First-principles data

formula & space group & case & method & average electron effective mass [mₑ] \\
\hline
Cs4BeP2 & R-3m & - & LDA & 0.34 \\
In2HfSe3 & P21/m & sheet, 1 layer & rVV10 & 0.49 \\